First-principles data

compound & case & functional & remark & initial-state O 1s core-level shift (CLS) from the mean O binding energy in the defect-free film [eV] & ΔE$_{B}$(O 1s, initial state) with respect to the same site in the defect-free cell [eV] \\
\hline
Ga$_{2}$O$_{3}$ in the amorphous phase & O atom (bonded to 3 Ga; 1.92 Å from the defect) at an O vacancy (charge +2; the missing O was bonded to 4 Ga; nearest metals Ga at 2.1 Å, Ga at 2.2 Å, Ga at 2.3 Å, Ga at 2.4 Å and Ga at 3.3 Å) & r2SCAN & not checked against measurements; a learned potential made the glass; without the cell's charged background, about 0.2 eV higher per unit of positive charge; with the core hole its sign may differ & 0.57 & 0.59 \\
amorphous ternary oxide containing gallium and zinc in a mole ratio of 5 to 1 & O atom (bonded to 2 Ga and 1 Zn; 3.42 Å from the defect) at interstitial H (charge -1; as a hydroxyl; nearest metals Ga at 2.4 Å, Ga at 2.6 Å, Ga at 2.6 Å, Ga at 2.8 Å and Zn at 2.8 Å) & r2SCAN & not checked against measurements; a learned potential made the glass; it may ionize in a larger cell; metals trap two of the electrons, and in HSE06 such forms are almost never as stable as charge +1; includes a lasting rearrangement of the glass; without the cell's charged background, about 0.2 eV higher per unit of positive charge; with the core hole its sign may differ & -0.15 & -0.07 \\
amorphous InGaZnO$_{4}$ generated with a cooling rate of 3 K/ps & O atom (bonded to 2 In and 1 Zn; 2.94 Å from the defect) at an O vacancy holding one H (charge -1; as H on metal; the missing O was bonded to 2 Ga and 1 Zn; nearest metals Zn at 1.4 Å, Ga at 1.4 Å, Ga at 2.0 Å, Zn at 3.4 Å and Zn at 3.7 Å) & r2SCAN & not checked against measurements; a learned potential made the glass; it may ionize in a larger cell; metals trap two of the electrons, and in HSE06 such forms are almost never as stable as charge +1; without the cell's charged background, about 0.2 eV higher per unit of positive charge; with the core hole its sign may differ & -0.53 & 0.07 \\
amorphous 1:3:6 indium-gallium-zinc oxide & O atom (bonded to 4 Zn; 3.27 Å from the defect) at an O vacancy (charge +2; the missing O was bonded to 1 In, 2 Ga and 1 Zn; nearest metals Zn at 2.3 Å, In at 2.6 Å, Ga at 2.8 Å, Ga at 2.9 Å and Ga at 3.1 Å) & r2SCAN & not checked against measurements; a learned potential made the glass; without the cell's charged background, about 0.2 eV higher per unit of positive charge; with the core hole its sign may differ & 0.11 & 0.14 \\
amorphous 1:1:4 indium-gallium-zinc oxide & O atom (bonded to 1 In and 3 Zn; 3.30 Å from the defect) at interstitial H (charge +1; as a hydroxyl; nearest metals Zn at 2.4 Å, Ga at 2.5 Å, Zn at 2.7 Å, Zn at 2.7 Å and Zn at 2.7 Å) & r2SCAN & not checked against measurements; a learned potential made the glass; includes a lasting rearrangement of the glass; without the cell's charged background, about 0.2 eV higher per unit of positive charge; with the core hole its sign may differ & 0.01 & 0.06 \\
amorphous 1:3:2 indium-gallium-zinc oxide & O atom (bonded to 1 In and 2 Ga; 2.70 Å from the defect) at interstitial H (charge -1; as H on metal; nearest metals Zn at 1.8 Å, In at 1.8 Å, Ga at 2.6 Å, Zn at 2.9 Å and Zn at 3.0 Å) & r2SCAN & not checked against measurements; a learned potential made the glass; usually not the lowest form at this charge; without the cell's charged background, about 0.2 eV higher per unit of positive charge; with the core hole its sign may differ & -0.20 & -0.26 \\
amorphous 2:1:2 indium-gallium-zinc oxide & O atom (bonded to 1 In, 1 Ga and 1 Zn; 2.98 Å from the defect) at an O vacancy holding one H (charge +1; as H on metal; the missing O was bonded to 1 In, 1 Ga and 2 Zn; nearest metals Zn at 2.0 Å, Zn at 2.0 Å, Ga at 2.2 Å, In at 2.9 Å and Zn at 3.1 Å) & r2SCAN & not checked against measurements; a learned potential made the glass; includes a lasting rearrangement of the glass; without the cell's charged background, about 0.2 eV higher per unit of positive charge; with the core hole its sign may differ & 0.17 & -0.24 \\
amorphous 5:1:6 indium-gallium-zinc oxide & O atom (bonded to 1 In and 2 Zn; 3.60 Å from the defect) at interstitial H (charge -1; as a hydroxyl; nearest metals Zn at 2.1 Å, In at 2.4 Å, Zn at 2.5 Å, Zn at 2.6 Å and Zn at 2.9 Å) & r2SCAN & not checked against measurements; a learned potential made the glass; the structure isn't a minimum in HSE06; it may ionize in a larger cell; metals trap two of the electrons, and in HSE06 such forms are almost never as stable as charge +1; includes a lasting rearrangement of the glass; without the cell's charged background, about 0.2 eV higher per unit of positive charge; with the core hole its sign may differ & -0.23 & -0.10 \\
In$_{2}$O$_{3}$ in the amorphous phase & O atom (bonded to 4 In; 3.07 Å from the defect) at interstitial H (charge -1; as H on metal; nearest metals In at 1.9 Å, In at 2.0 Å, In at 2.9 Å, In at 3.1 Å and In at 3.1 Å) & r2SCAN & not checked against measurements; a learned potential made the glass; usually not the lowest form at this charge; without the cell's charged background, about 0.2 eV higher per unit of positive charge; with the core hole its sign may differ & -0.02 & -0.09 \\
amorphous 4:1:1 indium-gallium-zinc oxide & O atom (bonded to 2 In, 1 Ga and 1 Zn; 2.85 Å from the defect) at an O vacancy holding one H (charge +1; as H on metal; the missing O was bonded to 2 In, 1 Ga and 1 Zn; nearest metals In at 2.1 Å, Ga at 2.1 Å, In at 2.2 Å, Zn at 2.4 Å and Zn at 3.4 Å) & r2SCAN & not checked against measurements; a learned potential made the glass; without the cell's charged background, about 0.2 eV higher per unit of positive charge; with the core hole its sign may differ & 0.75 & 0.64 \\
amorphous 4:2:3 indium-gallium-zinc oxide & O atom (bonded to 2 In and 1 Zn; to 2 In and 2 Zn without the defect; 2.73 Å from the defect) at an O vacancy (charge 0; the missing O was bonded to 3 In; nearest metals In at 1.5 Å, In at 2.1 Å, In at 2.5 Å, Zn at 2.8 Å and Zn at 3.3 Å) & r2SCAN & not checked against measurements; a learned potential made the glass; with the core hole its sign may differ & 0.07 & 0.15 \\
amorphous In-Ga-Zn oxide (In:Ga:Zn = 1:1:2) & O atom (bonded to 1 In, 1 Ga and 1 Zn; 3.01 Å from the defect) at an O vacancy holding one H (charge -1; as H on metal; the missing O was bonded to 2 Ga and 1 Zn; nearest metals In at 1.8 Å, Zn at 2.1 Å, Ga at 2.7 Å, In at 3.0 Å and Ga at 3.1 Å) & r2SCAN & not checked against measurements; a learned potential made the glass; it may ionize in a larger cell; metals trap two of the electrons, and in HSE06 such forms are almost never as stable as charge +1; without the cell's charged background, about 0.2 eV higher per unit of positive charge; with the core hole its sign may differ & -0.48 & -0.18 \\